DFT results

wurtzite ZnO, N-Li pair (N_O–Li_Zn), q = -1, S = 1/2, approximately C_3v symmetry by PBEsol on HSE06 geometries → summed spin population Σρ(Li) 0.04 electrons, summed spin population Σρ(N) 0.75 electrons, summed spin population Σρ(O) 0.13 electrons, summed spin population Σρ(Zn) 0.08 electrons